- rutile GeO2, Mo_Ge, in its lowest form at each charge: hybrid DFT (HSE06) (remark: the supercell may bias an open shell's anisotropy; not checked against measurements) transition level above the valence band top at a hydrostatic volume change of -1.5% (+2/+1) 0.670 eV, transition level above the valence band top at a hydrostatic volume change of +1.5% (+2/+1) 0.748 eV, transition level above the valence band top at -2% biaxial strain in the (001) plane (+2/+1) 0.573 eV, transition level above the valence band top at +2% biaxial strain in the (001) plane (+2/+1) 0.919 eV, transition level above the valence band top at -1% strain under uniaxial stress along [100] (+2/+1) 0.690 eV, transition level above the valence band top at +1% strain under uniaxial stress along [100] (+2/+1) 0.738 eV
- Pt (Fm-3m), free-standing 1.36 nm thick (111) film, 6 atomic layers: DFT (PBEsol) density of states at the Fermi level 1.96 states/(eV atom)
- diamond cubic Si (Fd-3m), S_Si–O_i, charge +1, spin 1/2, about C1 symmetry, nucleus: Si with 4 Si at 2.35 to 2.36 Å, 3.65 Å from the atom with the most spin: hybrid DFT (HSE06) (remark: the isotropic part lacks core polarization) principal ²⁹Si hyperfine value (smallest in size) -29.4 MHz, principal ²⁹Si hyperfine value (middle in size) -31.2 MHz, principal ²⁹Si hyperfine value (largest in size) -37.4 MHz
- 3C-GaP, Sn_P, charge -1, no free-carrier scattering, 1e20 defects/cm³: HSE06 (partly with r²SCAN force constants) + T-matrix and Boltzmann transport (remark: the same calculation in r2SCAN missed its lab check on dopants that give free carriers; the defect's scattering is probably a little low) lattice thermal conductivity at 300 K (free paths limited by boundaries to 20 nm) 6.40 W/(m K), lattice thermal conductivity at 300 K (free paths limited by boundaries to 100 nm) 13.4 W/(m K), lattice thermal conductivity at 300 K (free paths limited by boundaries to 1000 nm) 24.2 W/(m K)
- Ir5 cluster on W(110), unreacted with the surface: DFT (PBEsol) (remark: the same calculation in r2SCAN+rVV10 missed its lab check) energy of the heaped or upright form less the flat-lying form 3.27 eV
- Ta2N (P-31m), r2SCAN structure: LAK + Boltzmann transport with a constant mean free path (remark: not checked against measurements) transverse orbital magnetoresistance Δρ/ρ (averaged over three axes, with field times mean free path at 100 T nm) 0.36 %, transverse orbital magnetoresistance Δρ/ρ (averaged over three axes, with field times mean free path at 1000 T nm) 21 %, longitudinal orbital magnetoresistance Δρ/ρ (averaged over three axes, with field times mean free path at 100 T nm) 0.18 %, longitudinal orbital magnetoresistance Δρ/ρ (averaged over three axes, with field times mean free path at 1000 T nm) 11 %
- wurtzite AlN with Y on 16.7% of the cation sites, stress-free, one quasi-random Al40Y8N48 cell, lowest unconstrained path found for polarization reversal in 48 formula units: DFT (r2SCAN) (remark: not checked against measurements) switching barrier 60.0 meV per formula unit
- thermal ALD cycle RhCl3/purge/O2/purge/CH3OH/purge for Rh growth on Rh(111), doses: 10 Pa for 2 s then 100 Pa for 10 s then 100 Pa for 10 s, with 5 s purges: a mean-field microkinetic model on optB88-vdW//rev-vdW-DF2 (worse than guessing on published processes) (remark: this model missed its lab check; no growth of Rh, with solid RhO2 favoured; that may be false, as this functional puts deposition too far uphill) net Rh growth per cycle (100 °C) 0.00 atoms/nm², net Rh growth per cycle (200 °C) 0.00 atoms/nm², net Rh growth per cycle (300 °C) 0.00 atoms/nm²
- anatase TiO2:La,H (2 La replacing Ti, 2 interstitial H, 8-formula-unit cell), lowest arrangement found, stress-free, space group P-1, the ideal anatase cell's axes a ≤ b, single domain at 0 K and fixed strain: r²SCAN+rVV10 with PBEsol's Born charges and ε∞ (remark: this method missed its lab check; the anatase cell is partly reconstructed) permittivity between fields of ±1 MV/cm (along b) 25.9, polarization induced by 1 MV/cm (along b) 2.20 μC/cm², energy density stored at 1 MV/cm (along b) 1.10 J/cm³
- Si2H6 adsorbed on Si-terminated tetragonal MoSi2(112) precovered with 12.1 O per nm², 1.24 nm² cell: r²SCAN+rVV10//rev-vdW-DF2 (remark: the same calculation in rev-vdW-DF2 missed its lab check on clean surfaces; the surface itself rearranges; the layer has a lower arrangement that the search missed; may include a further rebuilding of the surface; it binds differently on the clean surface) change in adsorption energy from the clean surface (positive if weaker) -0.24 eV
- Sn(NMe2)4 adsorbed on Si0.5Ge0.5(100), with OH on each dimer's Si and H on its Ge, on alternate sides of the row, coverage 0.82 per nm², reacted: SnC8H26N4 (with H2 from the surface, on Ge): ωB97M-V//r²SCAN+rVV10 (remark: not checked against measurements; one random arrangement of the alloy; other products may be lower) reactive adsorption energy from the gas (negative if exothermic) -2.15 eV
- Σ13 (320)[001] symmetric tilt grain boundary in rock-salt MgO: DFT (PBEsol) (remark: not checked against measurements) work of separation 1.49 J/m²
- hydroxylated m-HfO2(-111) with 2.3 terminal and 2.3 bridging OH groups per nm², band of the O-H stretch of OH bonded to Hf (one mode per cell) at the reacting site before the step O-H* + ZnEt2 → O-ZnEt* + C2H6, 1.3 nm² cell: rev-vdW-DF2 (remark: such values missed their lab check in r2SCAN+rVV10) harmonic wavenumber 3684 cm-1
- the aqueous cleavage of the B-O bond of B(OH)2-OB(OH)2 (a cluster model of B2O3) by acid hydrolysis with H3O⁺, 3 further explicit waters, etchant at 1 mol/L, associative path: LC-ωPBE-D3(BJ)/SMD//B3LYP-D4 (remark: this method missed its lab check; probably too high, as the hydronium must stay beside the bond) Gibbs energy of the product complex relative to the separated reactants (25 °C) 30.1 kJ/mol
- gas-phase dissociative ionization e⁻ + Co(allyl)(CO)3 → Co(CO)3⁺ + allyl + 2 e⁻: B2GP-PLYP-D3(BJ)//ωB97X-D3(BJ) (remark: not checked against measurements; the double hybrid and the other functionals disagree) thermochemical threshold energy at 0 K 11.19 eV
- aqueous cleavage of the Si-N bond of SiF2-NH in the ring SiF2NH(SiH2NH)2 (a cluster model of silicon nitride) by F⁻, 3 further explicit waters, etchant at 1 mol/L, associative path: r²SCAN-D4/SMD//B3LYP-D4 (remark: this method missed its lab check; ωB97M-V's Si-N barriers are far below those from measured etch rates) Gibbs energy barrier at 25 °C (largest rise from the reactants or any minimum reached first) 70.5 kJ/mol, log10 of the Eyring rate per bond in s⁻¹ (25 °C, 1 mol/L of etchant) 0.4
- model native oxide of Cu: Cu2O(100), bridging OH coverage 5.6 per nm², reaction O-[C6H11]* + Hf(NMe2)4 → O-Hf(NMe2)3* + [C6H11]NMe2 (Hf(NMe2)4 = tetrakis(dimethylamido)hafnium) at a full inhibitor layer of 3-hexyne (bound by hexyne + H* → C6H11*; 2.8 per nm²), less one molecule per cell,, 1.43 nm² cell, gas at 10 Pa: transition-state theory on r²SCAN+rVV10 (remark: not checked against measurements; an unconfirmed saddle; with estimated vibrations) log10 of the prefactor of the reaction from the adsorbed state in s⁻¹ (250 °C) 8.6, log10 of the rate constant of the reaction from the adsorbed state in s⁻¹ (250 °C) -4.9
- Ni3Ga (Pm-3m), antiphase boundary on (111), with a shift of 1/2[1-10], after sliding sideways from the ideal structure: RPBE on r²SCAN geometries (remark: the same calculation in r2SCAN missed its lab check) fault energy 72.0 mJ/m²
- interstitial oxygen in amorphous indium gallium zinc oxide (In:Ga:Zn = 5:1:6), at a site where it rests at charge 0 as a peroxide ion, with O bonded to Ga at 1.88 Å, In at 2.37 Å, and O bonded to Zn at 2.01 Å, Zn at 2.12 Å, In at 2.36 Å: HISS (remark: a learned potential made the glass; not checked against measurements, and a related check on crystals missed; a single hole may be bound too weakly; one site in one model; includes a lasting rearrangement of the glass) effective correlation energy U 0.29 eV
- SiH3 adsorbed on bare α-Al2O3(0001), coverage 0.73 per nm², reacted: split into SiH2 (on O) and H (on Al), 1 Si-H bond opened: rev-vdW-DF2//r²SCAN+rVV10 (remark: not checked against measurements; other products may be lower) reactive adsorption energy from the gas (negative if exothermic) -1.56 eV
- YAG (Y3Al5O12), W_Al, on the 16a site with 6 O neighbours at a mean 1.92 Å, with the pure elements as reservoirs: hybrid DFT (HSE06) (remark: a hybrid suits this metal reservoir poorly; not checked against measurements) formation energy with Fermi level in mid gap 4.20 eV, most stable charge with Fermi level in mid gap 2 e, formation energy with Fermi level at valence band top (charge +3) -4.57 eV, formation energy with Fermi level at valence band top (charge +2) -2.09 eV, formation energy with Fermi level at valence band top (charge +1) 1.30 eV, formation energy with Fermi level at valence band top (charge 0) 5.66 eV
- P42/nmc tetragonal Hf0.5Zr0.5O2, Y on 6.25% of cation sites, compensating O vacancies on 1.56% of O sites, clamped to the polar phase's (111) plane at 0% biaxial strain, in its own lowest orientation, one quasi-random Hf15Zr15Y2O63 cell: DFT (PBEsol) (remark: the same calculation in r2SCAN+rVV10 missed its lab check) energy relative to the polar Pca21 film 20.1 meV per formula unit
- gaseous MoHCl2, name: dichlorohydridomolybdenum: ωB97M-V//ωB97X-D3(BJ) ground-state spin multiplicity 4
- polar orthorhombic (Pca21) Hf0.5Zr0.5O2 with C on 6.25% of the cation sites, stress-free, one quasi-random Hf15Zr15C2O64 cell: DFT-LDA (remark: not checked against measurements) mean optical permittivity 5.16
- free pair of neutral calcium and yttrium atoms, lowest electronic state found, head-on collision, by centre-of-mass energy: scalar-relativistic r²SCAN (remark: not checked against measurements) distance of closest approach (at 1 eV) 2.280 Å, distance of closest approach (at 3 eV) 2.007 Å, distance of closest approach (at 10 eV) 1.684 Å, distance of closest approach (at 30 eV) 1.394 Å, distance of closest approach (at 100 eV) 1.076 Å, distance of closest approach (at 300 eV) 0.816 Å
- gas-phase reaction LuEt3 → LuEt2 + Et: r²SCAN-D4//PBE0-D3(BJ) (remark: not checked against measurements) bond dissociation enthalpy at 298 K 256.8 kJ/mol
- OH⁻-induced B–O cleavage of the anionic cluster [B(OH)2F-OSiH3]⁻ (a borosilicate glass model) in water, 3 further explicit waters, etchant at 1 mol/L, dissociative path: ωB97M-V/C-PCM//B3LYP-D4 (remark: this method missed its lab check; the change with temperature is unreliable; continuum solvation is poor at so high a charge) log10 of the Eyring rate per bond in s⁻¹ (80 °C, 1 mol/L of etchant) 0.4
- gaseous CoCp(NH3)⁺, quartet, cation of: ammine(cyclopentadienyl)cobalt: ωB97X-D3(BJ) shortest Co-C distance (center to ligand) 2.126 Å, longest Co-C distance (center to ligand) 2.249 Å, Co-N distance 2.035 Å, Cp-Co-N angle 147 degrees
- clean Mo(110) surface, reaction Mo(NtBu)2(NMe2)2 → Mo(NtBu)(NMe2)2* + NtBu* (Mo(NtBu)2(NMe2)2 = bis(tert-butylimido)bis(dimethylamido)molybdenum), 1.54 nm² cell, gas at 10 Pa: transition-state theory on rev-vdW-DF2//r²SCAN+rVV10 (remark: this method missed its lab check on sticking probabilities) log10 of the net rate per site in s⁻¹, ignoring competing reactions (150 °C) 4.2, log10 of the net rate per site in s⁻¹, ignoring competing reactions (250 °C) 4.1, log10 of the net rate per site in s⁻¹, ignoring competing reactions (350 °C) 4.1, log10 of the net rate per site in s⁻¹, ignoring competing reactions (450 °C) 4.0
- gaseous InS, name: indium monosulfide: binary-encounter-Bethe (BEB) theory on Hartree-Fock orbitals with an ωB97M-V threshold (remark: not checked against measurements) total electron-impact ionization cross section at 10 eV 0.481 Å², total electron-impact ionization cross section at 12 eV 1.69 Å², total electron-impact ionization cross section at 15 eV 3.38 Å², total electron-impact ionization cross section at 20 eV 5.39 Å², total electron-impact ionization cross section at 30 eV 7.42 Å², total electron-impact ionization cross section at 50 eV 8.73 Å²
- an isolated pair of neutral Sc and Ta atoms, lowest electronic state found, spin-unrestricted: scalar-relativistic Hartree-Fock (remark: unlike r2SCAN's) net number of unpaired spins (1.3 Å apart) 2, net number of unpaired spins (1.4 Å apart) 2, net number of unpaired spins (1.5 Å apart) 2, net number of unpaired spins (1.6 Å apart) 2, net number of unpaired spins (2 Å apart) 4, net number of unpaired spins (2.2 Å apart) 4
- bare Cu(111), ordered monolayer of the thiol C8H18S (R-SH → RS* + ½ H2, R = octyl), 4.55 molecules per nm², 1 per cell: rev-vdW-DF2 (remark: not checked against measurements; without the metal adatoms that real thiolates bind) reaction energy per molecule (from the uncoated surface and the gas, negative if favourable) -1.71 eV, reaction energy per area (from the uncoated surface and the gas, negative if favourable) -7.8 eV/nm²